Formula & Case & Functional & Remark & Stretched Ni-C bond length in the TS geometry (bond breaking) [Å] & Magnitude of the TS imaginary frequency with the slab atoms held fixed [1/cm] & Bader charge on the adsorbate in the transition state (net) [e] & Zero-point vibrational energy correction to the forward reaction barrier [eV] \\
\hline
surface Ni(CO)$_4$ splitting into Ni(CO)$_3$ and CO, all adsorbed, on Ni/Si-terminated NiSi(111) precovered with 6.9 CO per nm² & 1.16 nm² surface supercell & rev-vdW-DF2 & the surface itself rearranges; the layer rearranges into a higher form than its reference, and a lower one may exist & 2.28 & 72 & -2.31 & -0.03 \\
surface reaction Ni(CH$_2$CHCH$_2$)$_2$(a) → Ni(CH$_2$CHCH$_2$)(a) + CH$_2$CHCH$_2$(a) on Si-terminated NiSi$_2$(111) with I preadsorbed at 5.2 atoms nm⁻² & 1.15 nm² surface supercell & rev-vdW-DF2 & - & 2.75 & 57 & -1.08 & -0.04 \\